Simulation summary

Q: What does HSE06-D3(BJ)//r²SCAN+rVV10 give for bis(cyclopentadienyl)cobalt adsorbed on a full inhibitor layer of acetic acid (bound by AcOH + OH* → C2H3O2* + H2O; 3.4 per nm²), less one molecule per cell, on amorphous SiO2 with 4.1 OH per nm² (1.45 nm² cell) (remark: not checked against measurements; one patch of a glass that a learned potential made; the slab has a lower form)?
A: The molecular adsorption energy (negative if bound) is -0.67 eV.